Task: estimate the HSE06 hybrid DFT result for Ag2InSnSb2 in R3m.
Answer: lowest optical-branch frequency at the BZ center (negative for an imaginary mode) 31.94 cm⁻¹

Task: estimate the r2SCAN meta-GGA result for BaCd$_{2}$O$_{3}$ in P$\bar{3}$m1.
Answer: lowest optical-branch frequency at the BZ center (negative for an imaginary mode) 66.69 cm⁻¹ and c-axis lattice thermal conductivity at 300 K 3.256 W/m-K

Q: What does SOGGA give for Sr$_{2}$AuP in Fm$\bar{3}$m?
A: The lowest optical-branch frequency at the BZ center (negative for an imaginary mode) is 75.43 cm⁻¹ and the Δn (n$_{e}$ − n$_{o}$) is 0.000.

Task: estimate the DFT (PBEsol) result for Ag$_{2}$AuZn$_{3}$ in R$\bar{3}$m.
Answer: lowest optical-branch frequency at the BZ center (negative for an imaginary mode) -37.47 cm⁻¹

Task: estimate the DFT (PBEsol) result for Ba$_{4}$AsTe$_{2}$I in I4/mmm.
Answer: lowest optical-branch frequency at the BZ center (negative for an imaginary mode) 38.21 cm⁻¹

Q: What does HSE06 hybrid DFT give for YZnSn$_{2}$ in P4/nmm ((001) in-plane biaxial strain of +1%)?
A: The lowest optical-branch frequency at the BZ center (negative for an imaginary mode) is 58.53 cm⁻¹.

Q: What does PET-OMat-S (machine-learned potential) give for scheelite-type barium tungsten oxide (+2.4% [110]/[001] shear strain)?
A: The lowest optical-branch frequency at the BZ center (negative for an imaginary mode) is 57.92 cm⁻¹.

Q: What does PET-OMat-S (machine-learned potential) give for ordered Ba$_{0.5}$Ca$_{0.5}$ZnSn in P$\bar{3}$m1?
A: The lowest optical-branch frequency at the BZ center (negative for an imaginary mode) is 42.87 cm⁻¹.

Task: estimate the DFT (PBEsol) result for SrPtO$_{3}$ in Cmcm.
Answer: lowest optical-branch frequency at the BZ center (negative for an imaginary mode) 103.3 cm⁻¹

Q: What does PET-MAD-S 1.6+D3(BJ) (machine-learned potential) give for SrMgS$_{2}$O$_{8}$ in R$\bar{3}$?
A: The lowest optical-branch frequency at the BZ center (negative for an imaginary mode) is 108.3 cm⁻¹, the directionally averaged lattice thermal conductivity κ$_{L}$ at 300 K is 2.550 W/m-K, the κ$_{L}$ (⊥ c, 300 K) is 2.816 W/m-K, the c-axis lattice thermal conductivity at 300 K is 2.018 W/m-K and the mean κ$_{lat}$ of the monoisotopic crystal at T = 300 K is 2.562 W/m-K.

Q: What does r2SCAN meta-GGA give for YRu$_{2}$P$_{2}$ in I4/mmm (+2.25% [100]/[001] shear strain)?
A: The lowest optical-branch frequency at the BZ center (negative for an imaginary mode) is 97.72 cm⁻¹.

Q: What does rVV10 give for 2H-tantalum(IV) sulfide (uniaxial strain ε = +1.5% along [11$\bar{2}$0])?
A: The lowest optical-branch frequency at the BZ center (negative for an imaginary mode) is 24.51 cm⁻¹.

Q: What does PET-OMat-S (machine-learned potential) give for Pd$_{8}$Te in I4/mmm (uniaxial strain ε = -1% along [001])?
A: The lowest optical-branch frequency at the BZ center (negative for an imaginary mode) is 64.29 cm⁻¹.

Q: What does HSE06 hybrid DFT give for Cu$_{2}$Ag$_{2}$Zn in I4/mmm (using the Pd$_{2}$Ag$_{2}$Zn cell parameters)?
A: The lowest optical-branch frequency at the BZ center (negative for an imaginary mode) is 72.49 cm⁻¹.

Task: estimate the HSE06 hybrid DFT result for B$_{2}$NP in R3m.
Answer: lowest optical-branch frequency at the BZ center (negative for an imaginary mode) 201.8 cm⁻¹

Task: estimate the PET-OMAD-S (machine-learned potential) result for CaBeSe$_{2}$ in I$\bar{4}$2d.
Answer: lowest optical-branch frequency at the BZ center (negative for an imaginary mode) 57.66 cm⁻¹

Q: What does DFT (PBEsol) give for CdScS$_{2}$ in R$\bar{3}$m (using the MgScS$_{2}$ cell parameters)?
A: The lowest optical-branch frequency at the BZ center (negative for an imaginary mode) is 127.7 cm⁻¹.

Task: estimate the r2SCAN meta-GGA result for Ruddlesden-Popper dibarium stannate ((001) in-plane biaxial strain of +0.8%).
Answer: lowest optical-branch frequency at the BZ center (negative for an imaginary mode) 88.39 cm⁻¹, mean electronic dielectric constant ε$_{∞}$ 3.993, n$_{∞}$ (orientational average) 1.998 and Δn (n$_{e}$ − n$_{o}$) 0.028

Task: estimate the DFT (PBEsol) result for TiNbCu$_{3}$Al in Amm2.
Answer: lowest optical-branch frequency at the BZ center (negative for an imaginary mode) 76.45 cm⁻¹

Q: What does r2SCAN meta-GGA give for K2AlH5 in P4/mmm?
A: The lowest optical-branch frequency at the BZ center (negative for an imaginary mode) is 103.9 cm⁻¹.

Q: What does HSE06 hybrid DFT give for TlGaF$_{6}$ in R$\bar{3}$?
A: The lowest optical-branch frequency at the BZ center (negative for an imaginary mode) is 110.8 cm⁻¹.

Task: estimate the MACE-MPA-0 (machine-learned potential) result for orthorhombic NiGe in Pnma (-3% biaxial strain in the (001) plane).
Answer: lowest optical-branch frequency at the BZ center (negative for an imaginary mode) 92.01 cm⁻¹

Task: estimate the DFT (PBEsol) result for Ba$_{2}$CaAu in P4/mmm.
Answer: lowest optical-branch frequency at the BZ center (negative for an imaginary mode) 49.95 cm⁻¹, phonon-induced electrical resistivity parallel to the basal plane at 300 K 35.21 micro-ohm cm, phonon contribution to the c-axis resistivity at 300 K 47.00 micro-ohm cm, total EPC strength λ 0.280 and electronic MFP λ$_{e}$ (T = 300 K) 5.895 nm

Task: estimate the HSE06 hybrid DFT result for YPd$_{2}$Al$_{3}$ in P6/mmm ((10$\bar{1}$0) in-plane biaxial strain of +1.5%).
Answer: lowest optical-branch frequency at the BZ center (negative for an imaginary mode) 121.2 cm⁻¹